Calculated properties

crystal	case	functional	remark	hydrogen binding energy (positive when bound, relative to the free atom) for a charge-conserving reaction at q = -1 [eV]
a Si vacancy with added H near the interface of Si3N4 on Si(001)	3.8 Å into the Si from interface 1	HSE06	one site in one model; the defect moves or rebonds away from this site; includes a wider rearrangement of the stack; its rebonding leaves an atom further out short of a bond; a broken-symmetry spin state; not checked against measurements	2.24